Relaxed structures from a DFT study of Sn on In's site at the P core of the 30° Shockley partial in InP (F-43m)

They can include metastable forms and reference structures, such as a clean host or a free molecule. Learned potentials proposed many of the starting structures, and made any amorphous part.

The defect in the dipole's cell (In287P288Sn, charge +1), relaxed in r2SCAN:
576
Lattice="22.3452 -20.4671 0.9988 21.172 20.4671 -0.9253 0 0 16.707" pbc="T T T"
P 13.007 9.789 -0.403
In 27.552 7.218 -0.256
P 27.514 9.775 -0.258
In 15.436 10.633 -0.273
In 29.909 10.641 -0.342
P 17.889 6.378 -0.223
P 25.143 6.374 -0.195
In 20.316 7.225 -0.19
P 20.282 9.778 -0.205
In 22.698 10.627 -0.202
P 15.468 13.192 -0.247
P 22.699 13.183 -0.162
In 17.892 14.043 -0.17
In 25.104 14.034 -0.199
In 18.007 3.834 -0.147
In 25.225 3.82 -0.135
P 17.966 16.6 -0.077
P 25.132 16.59 -0.115
In 20.389 17.47 -0.056
Sn 15.83 0.433 0.034
In 22.955 0.417 0.024
P 13.513 -0.478 0.135
In 28 -2.98 0.236
In 13.558 -3.07 0.294
P 30.529 -7.227 0.393
P 32.976 -3.742 0.37
In 11.177 -6.574 0.483
In 32.95 -6.32 0.485
P 11.228 -4.05 0.491
P 8.738 -7.281 0.619
In 6.346 -3.008 0.738
In 35.417 -2.927 0.85
P 6.41 -0.443 0.869
In 4.07 0.469 0.993
P 42.966 -0.44 1.101
In 40.57 0.424 1.168
P 4.41 3.005 1.246
P 35.62 -0.395 1.281
In 6.857 3.838 1.306
P 6.921 6.393 1.421
In 35.926 3.883 1.518
P 9.991 -0.639 1.627
P 35.969 6.436 1.558
In 9.355 7.213 1.619
P 11.888 2.928 1.717
P 33.521 3.125 1.689
In 31.146 7.284 1.701
P 31.129 9.832 1.73
In 11.795 10.675 1.666
P 14.251 6.376 1.76
P 28.762 6.385 1.827
P 16.655 9.785 1.825
In 26.313 10.626 1.838
In 14.289 3.826 1.877
In 28.829 3.824 1.888
P 21.526 6.38 1.906
In 16.674 7.232 1.858
In 23.941 7.226 1.894
P 23.904 9.78 1.883
In 19.076 10.634 1.883
P 19.093 13.19 1.921
P 26.306 13.183 1.875
In 21.507 14.045 1.936
P 31.263 -0.455 1.979
P 19.194 2.983 1.967
P 26.427 2.968 1.958
In 21.615 3.83 1.973
P 21.568 16.602 2.029
In 23.977 17.469 2
P 24.175 -0.443 2.112
In 19.373 0.443 2.121
In 26.579 0.415 2.073
P 16.938 -0.411 2.169
In 12.234 0.432 2.17
P 19.531 -17.483 2.298
In 21.936 -16.619 2.251
P 22.006 -14.06 2.336
In 24.42 -13.21 2.342
In 21.999 -6.397 2.34
P 21.933 -3.84 2.266
In 17.097 -3.007 2.287
In 24.349 -2.994 2.272
In 33.508 0.659 2.333
In 17.199 -13.196 2.398
P 24.445 -10.651 2.373
P 17.202 -10.639 2.427
In 19.61 -9.798 2.377
In 26.865 -9.806 2.418
P 19.585 -7.238 2.361
P 26.857 -7.247 2.386
In 14.751 -6.419 2.45
P 14.706 -3.852 2.416
P 29.233 -3.839 2.358
In 31.654 -2.951 2.395
In 29.279 -6.395 2.462
In 9.963 -3.107 2.478
P 31.727 -10.682 2.563
In 12.374 -9.825 2.566
P 12.355 -7.271 2.609
P 34.164 -7.219 2.601
In 7.532 -6.437 2.716
In 36.599 -6.398 2.829
P 7.561 -3.883 2.775
In 7.826 0.434 2.805
P 36.66 -3.84 2.92
In 39.106 -3.008 3.018
P 2.982 -0.438 3.098
P 39.373 -0.459 3.238
In 0.59 0.436 3.16
In 36.981 0.373 3.35
P 8.136 2.933 3.377
P 37.099 2.958 3.571
P 10.585 6.314 3.728
In 34.774 7.265 3.664
In 10.585 3.735 3.751
In 32.38 3.984 3.805
P 32.344 6.514 3.794
In 13.002 7.214 3.835
P 13.009 9.784 3.771
In 29.924 10.654 3.83
In 27.558 7.235 3.916
P 27.523 9.791 3.918
In 15.433 10.639 3.904
P 15.457 13.2 3.93
P 15.532 2.981 3.983
P 30.035 2.966 3.964
In 17.963 3.83 4.041
In 25.223 3.823 4.039
P 17.892 6.38 3.957
P 25.151 6.379 3.979
In 20.314 7.228 3.991
P 20.288 9.783 3.971
In 22.703 10.635 3.975
P 22.716 13.194 4.013
In 17.882 14.043 4.011
In 25.124 14.051 3.978
In 30.123 0.386 4.107
P 22.817 2.97 4.069
P 17.945 16.6 4.113
P 25.191 16.614 4.059
In 20.365 17.465 4.126
P 27.73 -0.453 4.199
P 20.569 -0.437 4.204
In 22.973 0.42 4.187
P 23.133 -17.473 4.337
In 25.551 -16.61 4.341
In 20.723 -2.991 4.345
In 15.635 0.445 4.255
In 18.318 -16.63 4.396
P 25.629 -14.054 4.435
In 20.795 -13.21 4.43
P 23.208 -7.243 4.438
In 18.375 -6.394 4.447
P 18.315 -3.829 4.377
P 25.564 -3.847 4.381
In 27.985 -2.994 4.421
P 13.214 -0.439 4.375
P 18.389 -14.065 4.473
In 28.051 -13.205 4.502
P 20.812 -10.648 4.464
P 28.091 -10.645 4.518
In 16.001 -9.805 4.526
In 23.227 -9.802 4.458
P 15.975 -7.248 4.521
In 25.629 -6.403 4.464
P 32.991 -3.73 4.544
In 13.468 -2.994 4.485
P 13.601 -10.657 4.621
In 30.518 -9.792 4.631
P 30.534 -7.221 4.569
In 11.111 -6.367 4.672
In 32.954 -6.312 4.66
P 11.055 -3.771 4.689
P 8.73 -7.258 4.795
In 6.432 -2.998 4.906
In 35.458 -2.969 5.021
P 6.742 -0.439 4.996
In 4.294 0.429 5.135
In 33.594 0.651 5.131
P 42.886 -0.442 5.29
In 40.495 0.428 5.371
P 4.447 2.983 5.412
P 35.842 -0.472 5.484
In 6.881 3.821 5.464
P 6.934 6.382 5.584
In 35.953 3.892 5.677
P 35.977 6.442 5.74
In 9.362 7.212 5.787
In 11.796 10.675 5.839
P 11.84 2.889 5.925
P 33.565 3.103 5.862
P 14.232 6.365 5.948
In 31.139 7.294 5.9
P 31.126 9.838 5.911
In 14.266 3.806 6.045
In 28.816 3.829 6.03
P 28.756 6.389 5.999
In 16.659 7.224 6.032
P 16.651 9.781 5.999
In 26.311 10.619 6.015
P 19.194 2.979 6.134
P 26.417 2.968 6.132
In 21.609 3.826 6.148
P 21.529 6.378 6.081
In 23.943 7.222 6.067
P 23.903 9.777 6.059
In 19.073 10.63 6.057
P 19.096 13.187 6.092
P 26.297 13.174 6.058
In 21.51 14.046 6.106
P 31.469 -0.383 6.182
P 21.575 16.604 6.193
In 23.983 17.479 6.157
P 16.967 -0.435 6.273
P 24.14 -0.446 6.301
In 19.363 0.432 6.271
In 26.535 0.415 6.272
In 21.922 -16.614 6.429
P 21.922 -3.837 6.449
P 19.514 -17.48 6.475
P 22 -14.056 6.514
In 24.413 -13.198 6.52
P 24.446 -10.64 6.549
P 19.578 -7.231 6.542
In 21.993 -6.394 6.521
P 14.708 -3.86 6.537
P 29.259 -3.815 6.532
In 17.096 -2.99 6.456
In 24.338 -2.995 6.453
In 17.207 -13.192 6.574
P 17.203 -10.635 6.612
In 19.609 -9.791 6.556
In 26.868 -9.796 6.598
P 26.866 -7.235 6.563
In 14.754 -6.419 6.606
In 29.291 -6.377 6.638
In 31.683 -2.907 6.571
In 12.091 0.409 6.575
P 31.73 -10.683 6.736
In 12.373 -9.831 6.702
P 12.358 -7.28 6.697
P 34.163 -7.219 6.777
In 7.524 -6.454 6.905
In 9.921 -3.105 6.917
In 36.596 -6.401 7.019
P 7.525 -3.905 6.997
P 36.648 -3.845 7.128
In 39.087 -2.993 7.208
P 3.008 -0.426 7.188
In 7.677 0.45 7.229
In 0.61 0.438 7.277
P 39.314 -0.441 7.461
In 36.921 0.452 7.605
P 8.089 2.968 7.58
P 9.927 -0.63 7.742
P 37.101 3.008 7.761
In 34.761 7.276 7.84
In 10.553 3.752 7.939
P 10.575 6.327 7.907
P 13.007 9.793 7.95
In 32.365 3.9 7.953
P 32.352 6.455 7.96
In 12.994 7.225 8.013
In 29.907 10.638 8.011
P 15.558 2.978 8.145
P 29.998 2.998 8.129
P 17.897 6.392 8.129
In 27.551 7.216 8.097
P 20.286 9.784 8.148
P 27.512 9.773 8.096
In 15.436 10.635 8.081
P 15.468 13.194 8.107
In 30.176 0.45 8.211
P 22.812 2.967 8.247
In 17.97 3.845 8.201
In 25.221 3.818 8.22
P 25.143 6.373 8.159
In 20.318 7.232 8.164
In 22.7 10.63 8.151
P 22.699 13.185 8.191
In 17.892 14.045 8.183
In 25.104 14.035 8.155
P 25.129 16.591 8.239
P 27.779 -0.436 8.344
P 17.967 16.601 8.277
In 20.389 17.471 8.298
P 20.529 -0.432 8.395
In 15.854 0.446 8.387
In 22.938 0.415 8.378
P 23.139 -17.473 8.501
In 25.559 -16.612 8.499
In 20.701 -2.984 8.524
P 13.521 -0.482 8.492
In 18.33 -16.619 8.582
P 25.632 -14.055 8.599
In 20.798 -13.203 8.61
P 20.817 -10.642 8.64
In 23.231 -9.796 8.636
P 23.214 -7.238 8.613
In 18.36 -6.391 8.628
In 25.634 -6.394 8.639
P 18.292 -3.83 8.559
P 25.574 -3.837 8.554
In 13.541 -3.039 8.647
In 27.997 -2.98 8.589
P 18.393 -14.058 8.653
In 28.059 -13.218 8.667
P 28.093 -10.654 8.691
In 15.983 -9.8 8.704
P 15.954 -7.24 8.7
P 30.53 -7.227 8.746
P 32.977 -3.743 8.723
P 13.574 -10.632 8.799
In 30.518 -9.799 8.805
In 11.173 -6.575 8.836
In 32.951 -6.322 8.838
P 11.223 -4.056 8.846
P 8.735 -7.286 8.973
In 6.343 -3.006 9.091
In 35.418 -2.927 9.204
P 6.393 -0.442 9.225
In 4.059 0.471 9.347
P 42.966 -0.439 9.454
In 40.57 0.425 9.522
P 35.621 -0.396 9.634
P 4.407 3.005 9.6
In 6.854 3.838 9.657
P 6.921 6.393 9.775
In 35.927 3.883 9.872
P 35.969 6.436 9.911
P 9.972 -0.64 9.984
P 33.521 3.125 10.042
In 9.356 7.213 9.969
In 11.796 10.674 10.021
P 11.891 2.924 10.068
P 14.246 6.388 10.119
In 31.146 7.282 10.055
P 31.128 9.83 10.083
In 14.296 3.836 10.19
In 28.827 3.823 10.242
P 28.761 6.383 10.18
In 16.671 7.235 10.206
In 23.94 7.224 10.247
P 16.655 9.789 10.18
P 23.904 9.779 10.237
In 19.077 10.636 10.235
In 26.312 10.624 10.192
P 26.304 13.181 10.228
P 31.263 -0.456 10.331
P 19.185 2.978 10.308
P 26.426 2.967 10.311
In 21.601 3.826 10.323
P 21.526 6.378 10.258
P 19.093 13.192 10.275
In 21.507 14.046 10.289
In 26.572 0.414 10.426
P 21.567 16.603 10.383
In 23.977 17.469 10.354
P 16.944 -0.428 10.546
P 24.167 -0.442 10.466
In 12.235 0.414 10.487
In 19.346 0.432 10.487
In 21.936 -16.618 10.604
P 21.925 -3.835 10.617
In 24.342 -2.993 10.625
P 19.531 -17.482 10.652
P 22.006 -14.059 10.688
In 24.42 -13.209 10.694
P 24.445 -10.65 10.725
In 19.608 -9.792 10.73
P 19.58 -7.231 10.714
P 26.856 -7.247 10.738
In 21.995 -6.392 10.694
P 29.232 -3.839 10.71
In 17.096 -2.984 10.65
In 31.654 -2.952 10.747
In 33.509 0.658 10.685
In 17.2 -13.195 10.751
P 17.201 -10.639 10.78
In 26.865 -9.805 10.77
In 14.748 -6.413 10.799
In 29.279 -6.395 10.814
P 14.706 -3.852 10.759
In 9.956 -3.107 10.826
P 31.728 -10.682 10.916
In 12.373 -9.827 10.919
P 12.355 -7.274 10.96
P 34.165 -7.22 10.956
In 7.53 -6.439 11.068
P 7.557 -3.886 11.129
In 36.6 -6.398 11.183
In 7.821 0.431 11.155
P 36.66 -3.84 11.274
In 39.107 -3.008 11.372
P 2.978 -0.438 11.456
In 0.588 0.437 11.516
P 39.374 -0.459 11.592
In 36.982 0.372 11.704
P 8.13 2.931 11.729
P 37.1 2.958 11.924
In 34.774 7.264 12.017
In 10.578 3.737 12.083
P 10.583 6.315 12.082
P 32.344 6.513 12.148
P 13.008 9.783 12.131
In 32.38 3.983 12.158
In 13.001 7.213 12.191
In 29.924 10.653 12.183
P 15.53 2.978 12.319
P 30.035 2.965 12.317
P 17.89 6.379 12.306
P 25.151 6.378 12.333
In 20.313 7.227 12.34
In 27.557 7.234 12.27
P 20.288 9.782 12.324
P 27.523 9.79 12.271
In 15.433 10.639 12.258
In 22.703 10.634 12.328
P 15.457 13.199 12.285
In 25.124 14.05 12.331
P 22.815 2.969 12.417
In 17.96 3.828 12.376
In 25.221 3.822 12.391
P 22.715 13.193 12.367
In 17.882 14.043 12.365
P 25.192 16.613 12.414
In 22.972 0.419 12.546
In 30.123 0.386 12.459
P 17.945 16.599 12.467
In 20.365 17.465 12.48
P 27.73 -0.453 12.55
P 20.567 -0.438 12.567
In 15.632 0.441 12.571
P 23.132 -17.472 12.69
In 18.318 -16.63 12.749
In 25.55 -16.61 12.695
P 18.314 -3.829 12.737
P 25.564 -3.847 12.731
In 20.724 -2.991 12.703
P 13.212 -0.443 12.716
P 18.389 -14.065 12.826
P 25.628 -14.053 12.788
In 20.795 -13.209 12.783
P 20.812 -10.648 12.815
In 23.227 -9.802 12.81
P 23.208 -7.243 12.788
In 18.375 -6.394 12.806
In 25.629 -6.403 12.816
In 13.468 -2.998 12.819
In 27.985 -2.995 12.773
In 28.051 -13.205 12.854
P 28.091 -10.645 12.871
In 16.001 -9.805 12.879
P 15.974 -7.249 12.87
P 30.534 -7.222 12.922
P 32.991 -3.73 12.897
P 13.601 -10.658 12.974
In 30.518 -9.793 12.984
In 11.111 -6.37 13.02
In 32.954 -6.312 13.014
P 11.055 -3.774 13.036
P 8.73 -7.259 13.148
In 6.432 -2.999 13.259
In 35.458 -2.97 13.374
P 6.744 -0.439 13.35
In 4.295 0.429 13.49
In 33.595 0.651 13.484
P 42.886 -0.442 13.646
In 40.495 0.428 13.726
P 35.842 -0.472 13.837
P 4.446 2.983 13.766
In 6.879 3.822 13.815
P 6.931 6.382 13.938
In 35.953 3.892 14.03
P 35.978 6.442 14.094
In 9.359 7.213 14.139
P 33.565 3.103 14.215
In 11.794 10.676 14.195
P 11.828 2.897 14.274
P 14.235 6.352 14.31
In 31.139 7.294 14.254
P 31.126 9.839 14.265
In 14.254 3.792 14.362
In 28.816 3.829 14.383
P 21.527 6.377 14.434
P 28.756 6.389 14.353
In 16.661 7.218 14.38
In 23.942 7.222 14.421
P 16.65 9.775 14.354
P 23.902 9.776 14.413
In 19.073 10.627 14.41
In 26.311 10.619 14.368
P 19.095 13.184 14.446
P 26.299 13.175 14.411
P 31.47 -0.383 14.534
P 19.195 2.979 14.478
P 26.418 2.968 14.484
In 21.616 3.827 14.498
In 21.509 14.044 14.46
P 21.575 16.602 14.547
In 23.984 17.478 14.511
In 19.385 0.44 14.638
In 26.541 0.415 14.625
P 16.954 -0.432 14.653
P 24.148 -0.448 14.654
P 19.514 -17.48 14.829
In 21.922 -16.615 14.783
P 21.928 -3.842 14.802
In 17.098 -3.021 14.822
In 24.344 -2.998 14.806
P 22 -14.056 14.866
In 17.207 -13.192 14.928
In 24.413 -13.199 14.873
P 24.446 -10.641 14.902
In 19.611 -9.796 14.91
P 19.582 -7.237 14.895
P 26.866 -7.236 14.916
In 21.997 -6.399 14.875
P 14.705 -3.864 14.881
P 29.26 -3.816 14.884
In 31.683 -2.907 14.924
In 12.082 0.418 14.887
P 17.203 -10.636 14.965
In 26.868 -9.796 14.95
P 12.357 -7.28 15.049
In 14.755 -6.428 14.957
In 29.291 -6.377 14.991
P 31.729 -10.683 15.09
In 12.374 -9.832 15.055
P 34.162 -7.219 15.132
In 7.526 -6.453 15.257
In 9.927 -3.11 15.262
In 36.596 -6.401 15.373
P 7.529 -3.904 15.35
P 36.647 -3.845 15.482
P 3.012 -0.427 15.544
In 39.086 -2.993 15.561
In 0.613 0.437 15.633
In 7.691 0.45 15.578
P 39.313 -0.442 15.815
P 8.09 2.968 15.933
In 36.92 0.452 15.959
P 9.951 -0.632 16.09
P 37.1 3.007 16.115
In 34.761 7.277 16.193
In 10.548 3.759 16.293
In 32.366 3.9 16.306
P 10.573 6.33 16.262
P 32.352 6.455 16.314
In 12.992 7.221 16.367
P 15.566 2.955 16.51
P 29.998 2.999 16.482
In 30.179 0.452 16.564
P 22.814 2.968 16.6
P 20.544 -0.439 16.747
P 27.783 -0.436 16.698
P 23.14 -17.474 16.855
In 18.33 -16.62 16.936
In 25.56 -16.613 16.853
P 18.306 -3.84 16.915
P 25.578 -3.839 16.907
In 20.717 -2.994 16.879
P 18.393 -14.058 17.007
P 25.631 -14.056 16.953
In 20.799 -13.206 16.964
In 28.057 -13.218 17.021
P 28.091 -10.654 17.045
P 20.818 -10.646 16.994
In 23.232 -9.8 16.99
P 23.217 -7.241 16.966
In 18.365 -6.406 16.983
In 25.636 -6.396 16.992
In 15.984 -9.802 17.058
P 15.954 -7.24 17.054
P 13.574 -10.631 17.152
In 30.516 -9.798 17.159
